Crystal & Method & Shortest Al-Al bond length at the adsorbate/surface interface [Å] \\
\hline
atomic Al adsorbed on Al-terminated Ni2Al3(10-11) & rev-vdW-DF2 & 2.63 \\